Calculated properties

compound	case	method	remark	¹⁷O isotropic hyperfine coupling constant [MHz]	¹⁷O hyperfine coupling Axx (smallest-magnitude principal value) [MHz]	¹⁷O hyperfine tensor eigenvalue of second-largest magnitude [MHz]	oxygen-17 principal hyperfine parameter A of largest magnitude [MHz]
amorphous InGaZnO4 generated with a cooling rate of 270 K/ps	O atom (neighbours Ga at 1.79 Å (which has 4 O), Zn at 1.91 Å (4 O), Zn at 1.92 Å (4 O); 2.41 Å from the defect) at interstitial H (charge 0; as H on metal; nearest metals Zn at 1.8 Å, Zn at 2.0 Å, In at 2.3 Å, Ga at 2.7 Å and Ga at 3.1 Å)	LAK on r2SCAN geometries	a learned potential made the glass; this form is never the stable one in HSE06	-34.2	-19.4	-19.6	-63.6